{"formula": "PdPtCu4Zn6", "sg": "I4/mmm, tetragonal", "xc": "r2SCAN meta-GGA", "formation energy per atom [eV per atom]": -0.26}
{"formula": "Hf3Zr3GeSi2", "sg": "P-62m", "xc": "DFT (PBEsol)", "formation energy per atom [eV per atom]": -0.69}
{"formula": "CuAgSn6", "sg": "R-3, rhombohedral", "xc": "optB88-vdW", "remark": "doubtful: it includes the strain energy of another functional's geometry", "formation energy per atom [eV per atom]": 0.07}
{"formula": "CsMnVCl6", "sg": "P312", "xc": "r2SCAN meta-GGA", "remark": "doubtful: it includes the strain energy of another functional's geometry", "formation energy per atom [eV per atom]": -1.76}
{"formula": "CCl3F3Sn", "sg": "C2/m, monoclinic", "xc": "PET-MAD-S 1.6+D3(BJ) (machine-learned potential)", "formation energy per atom [eV per atom]": -1.38}
{"formula": "Co9AuSn2", "sg": "P-3m1, trigonal", "xc": "MACE-MPA-0 (machine-learned potential)", "formation energy per atom [eV per atom]": 0.18}
{"formula": "CH3Cl", "sg": "P21/c, monoclinic", "xc": "DFT-LDA", "remark": "doubtful: it includes the strain energy of another functional's geometry", "formation energy per atom [eV per atom]": -0.33}
{"formula": "CaAgPb2", "sg": "P4/nmm, tetragonal", "xc": "HSE06 hybrid DFT", "formation energy per atom [eV per atom]": -0.28}
{"formula": "La2Li2HfZrPt4", "sg": "C222, orthorhombic", "xc": "r2SCAN meta-GGA", "formation energy per atom [eV per atom]": -0.91}
{"formula": "Pb2FeMoO6", "sg": "P4/mmm, tetragonal", "xc": "rev-vdW-DF2", "remark": "doubtful: it includes the strain energy of another functional's geometry", "formation energy per atom [eV per atom]": -1.61}
{"formula": "AgZrPd2", "sg": "P63/mmc, hexagonal", "xc": "DFT (PBEsol)", "formation energy per atom [eV per atom]": -0.42}
{"formula": "Pb3S2Se", "sg": "C2/c", "xc": "DFT-LDA", "formation energy per atom [eV per atom]": -0.66}